Calculated properties

When MgAl2S2Se2 (P1, No. 1) is calculated with TASK, the electron effective mass m* is 0.44 mₑ.
When NaBaAgSnSe4 (I-4, No. 82) is calculated with PBEsol, the electron effective mass m* is 0.21 mₑ.
When BaMgAsH (P3m1, No. 156) is calculated with GLLB-SC (remark: doubtful), the electron effective mass m* is 0.31 mₑ.
When Pb2GeO4 (Pmc2_1, No. 26) is calculated with r2SCAN, the electron effective mass m* is 0.38 mₑ.
When ScIn3GaN5 (Imm2, No. 44) is calculated with PBEsol, the electron effective mass m* is 0.10 mₑ.
We ran LDA on Rb2HgGeSe4 (I-42m, No. 121) and found that its electron effective mass m* is 0.46 mₑ.
We ran r2SCAN on Be2Zn2CdSSe4 (Imm2, No. 44) and found that its electron effective mass m* is 0.19 mₑ.
We ran r²SCAN+D3(BJ) on Mg3Sn5O8 (Cmm2, No. 35) and found that its electron effective mass m* is 0.54 mₑ.
We ran LDA on a sheet of ZrSSe (Pmn21) (3 layers) and found that its electron effective mass m* is 0.67 mₑ.
We ran r2SCAN on Ba2SrLa4O9 (R3, No. 146) and found that its electron effective mass m* is 0.62 mₑ.
When ordered Mg0.5Cd0.5Te (Cm, No. 8) is calculated with SOGGA, the electron effective mass m* is 0.12 mₑ.
We ran PBEsol on Rb2SnZn2Te4 (C2/m) (remark: doubtful) and found that its electron effective mass m* is 0.40 mₑ.